First-principles data

AuSn2Bi intermetallic in R-3m
functional: PET-OMat-S (machine-learned potential)
bulk modulus K: 55 GPa